Calculated properties

SevenNet-0 (machine-learned potential) predicts that MgCdZn2Te4 (space group Cm) has a minimum optical phonon frequency ω_min at the Γ point (imaginary modes negative) of 35.04 cm-1.